Calculated properties

Ir2CoZn, thin (100)-oriented layer, ≈9 Å thick, Co → Mn substitution at the outermost Co sites by HSE06 (remark: doubtful) => work function 4.66 eV
Y4C2Te [R-3m], (11-20) surface, 7.4 Å film by PBEsol => density of states within about 0.2 eV of the Fermi level 0.326 states/eV per atom